Computed values

At the DFT (LDA) level, Mg2AgF5 [Cmcm] (+2% biaxial strain in the (001) plane) shows a calculated minimum direct band gap of 1.863 eV.

At the hybrid DFT (HSE06) level, MgBeZn4S6 [Cm] (+2% uniaxial strain along [100]) shows a calculated minimum direct band gap of 3.776 eV, a direction-averaged hole mass mh (harmonic mean) of 0.597 m_0, a strain energy of 2.097 meV atom⁻¹ and a stress along the uniaxial loading direction (positive for tension) of 1.839 GPa.

At the hybrid DFT (HSE06) level, Rb3TcO4 [I-42m] (+2% uniaxial strain along [100]) shows a calculated minimum direct band gap of 2.611 eV, a strain energy of 1.113 meV atom⁻¹ and a stress along the uniaxial loading direction (positive for tension) of 0.876 GPa.

At the r2SCAN0 level, AsSb3S3Te3 [Pm] shows a calculated minimum direct band gap of 1.144 eV.